Calculated properties

Crystal & Symmetry & Case & Theory & Work function [eV] \\
\hline
Mg$_{2}$N$_{4}$SiSn(100) & I$\bar{4}$ & 11.8 Å thick & DFT (PBE) & 5.33 \\
MoNi & - & film with its surfaces parallel to the (110) planes, thickness ≈ 11 Å, indexed as {100} in the underlying cubic cell, Pt substituted for the outermost Ni & DFT (PBEsol) & 4.84 \\
Mo$_{5}$W$_{2}$(100) & C2/m & 14.0 Å thick & DFT-LDA & 3.99 \\
FeNi(010) & Cmmm & 5.4 Å thick & DFT (PBE) & 4.67 \\
CoFe$_{2}$Pt(001) & Cmcm & 4.1 Å thick & r2SCAN meta-GGA & 4.81 \\
C$_{2}$SiW(11$\bar{2}$0) & R3m & 4.6 Å thick & rev-vdW-DF2 & 4.70 \\
O$_{4}$TaW(110) & I4$_{1}$md & 7.4 Å thick & r2SCAN meta-GGA & 4.88 \\
CoPd(10$\bar{1}$0) & R$\bar{3}$m & 3.8 Å thick & DFT (PBEsol) & 4.81 \\